First-principles data

With rev-vdW-DF2, we obtain for the band of the antisymmetric Si-O stretch of O bonded to La and two Si (one mode per cell) at the reacting site after the step La-O-H* + Hf(NMe2)4 → La-O-Hf(NMe2)3* + HNMe2 (earlier: LaCp3 binds at O-H and loses Cp as CpH, then H2O replaces the grafted group's Cp with OH, releasing CpH (twice)) on α-cristobalite SiO2(101) with 4.9 single silanols per nm² (1.6 nm² cell) (remark: other bonds also changed, which the equation doesn't show; the product may have lower forms) a mean length of the bonds involved in the stretch of 1.648 Å.